Calculated properties

Crystal & Symmetry & System & Theory & Remark & ²⁹Si isotropic hyperfine coupling constant [MHz] & Silicon-29 dipolar hyperfine coupling constant (A∥ − A_iso)/2 [MHz] \\
\hline
diamond cubic elemental silicon & Fd-3m & osmium at an interstitial site, charge -1, spin 1/2, about D2d symmetry, nucleus: Si with 4 Si at 2.35 to 2.36 Å, 4.49 Å from the atom with the most spin, mean of 8 alike & r2SCAN on HSE06 geometries & the isotropic part lacks core polarization & -21.6 & -1.38 \\
4H-carborundum & P63mc & fluorine substitutional on carbon paired with nitrogen at an interstitial site, 4H polytype, charge +1, spin 1/2, on the hexagonal site of C, about Cs symmetry, nucleus: Si with 4 C at 1.88 to 1.90 Å, 3.02 Å from the atom with the most spin, mean of 2 alike & r2SCAN on HSE06 geometries & a lower, rearranged state exists; the isotropic part lacks core polarization & -2.25 & -0.87 \\
alpha-quartz silicon(IV) oxide & - & nitrogen substitutional on oxygen paired with a nitrogen substitutional on oxygen, charge -1, spin 1/2, about C1 symmetry, nucleus: Si with 3 O at 1.63 Å and 1 N at 1.67 Å, 1.67 Å from the atom with the most spin & HSE06 & HSE06, which gave the structure, may spread the hole too far; the isotropic part lacks core polarization & 27.5 & -1.63 \\
beta-trisilicon tetranitride & P63/m & aluminum substitutional on silicon, charge 0, spin 1/2, about Cs symmetry, nucleus: Si with 4 N at 1.72 to 1.77 Å, 1.77 Å from the atom with the most spin, mean of 2 alike & HSE06 & the isotropic part lacks core polarization & 25.0 & 0.20 \\